First-principles data

[DFT (r2SCAN)] Hf₂CrRh (space group P4/mmm): magnetic polarization J = 0.18 T, spin polarization at EF = -49 %